Task: estimate the RPBE//rev-vdW-DF2 result for SiHBr* → SiBr* + H* on W(110) (remark: not checked against measurements).
Answer: reaction energy E_rxn, non-interacting separate adsorbates -0.50 eV

Task: estimate the r2SCAN+rVV10//rev-vdW-DF2 result for the decomposition of chemisorbed or physisorbed AlCl2F to surface-bound AlCl2 and F on Al/Ir-terminated IrAl(110) (remark: this method puts whole depositions too far uphill).
Answer: reaction energy E_rxn, non-interacting separate adsorbates 0.94 eV

Task: estimate the r2SCAN+rVV10//rev-vdW-DF2 result for CHCHC(O)CHCC* → CCHC(O)CHCC* + H* on Rh(211) (remark: not checked against measurements; the slab's lower magnetic state isn't used).
Answer: reaction energy E_rxn, non-interacting separate adsorbates -0.20 eV

Task: estimate the RPBE//rev-vdW-DF2 result for splitting of chemisorbed WO2 into adsorbed WO and an oxygen adatom on Si-terminated WSi2(112) with the tetragonal structure (remark: this method puts whole depositions too far uphill; the surface itself rearranges).
Answer: reaction energy E_rxn, non-interacting separate adsorbates 0.11 eV